Relaxed structures from a DFT study of the aqueous cleavage of the Cd-Te bond of Cd(OH)(H2O)2-TeH (a cluster model of CdTe) by OH⁻; 3 further explicit waters, hydrolysis

They can include metastable forms and fragments. Learned potentials proposed many of the starting structures.

The reactants' complex (1 Cd, 13 H, 7 O and 1 Te atoms, charge -1, singlet), relaxed in B3LYP-D4 in a continuum of water:
22
pbc="F F F"
O 0.036 -0.773 1.676
Cd 1.336 0.835 0.873
O -0.546 1.99 -0.144
O 1.94 -0.064 -1.051
Te 2.848 2.543 2.411
O -1.705 -1.342 -1.614
O -2.247 0.037 0.782
O -0.059 0.774 -2.567
O 0.623 -2.328 -0.446
H 0.196 -0.906 2.621
H -1.301 1.455 0.197
H -0.45 1.692 -1.084
H 2.88 0.076 -1.232
H -2.062 -0.878 -0.826
H 2.121 2.023 3.819
H -0.898 -1.79 -1.259
H -2.971 0.019 1.424
H -1.419 -0.322 1.255
H -0.698 0.05 -2.38
H 0.775 0.467 -2.099
H 1.223 -1.613 -0.792
H 0.376 -1.944 0.437

The products' complex (1 Cd, 13 H, 7 O and 1 Te atoms, charge -1, singlet), relaxed in B3LYP-D4 in a continuum of water:
22
pbc="F F F"
O 1.64 -2.022 -1.668
Cd 1.007 -0.888 -0.002
O -1.329 -1.198 0.119
O 1.242 -0.321 2.052
Te -2.447 1.642 -1.748
O 1.42 2.292 1.657
O -1.274 -0.658 2.8
O -0.141 -1.102 -3.458
O 1.005 1.301 -0.859
H 1.514 -2.962 -1.467
H -1.517 -0.975 1.066
H -1.733 -0.471 -0.413
H 1.961 -0.8 2.489
H 0.65 2.704 2.076
H -2.511 1.051 -3.309
H 1.383 1.325 1.926
H -1.615 0.207 3.073
H -0.294 -0.517 2.637
H -0.666 -0.456 -2.956
H 0.513 -1.47 -2.797
H 1.101 1.842 -0.033
H 0.09 1.475 -1.186
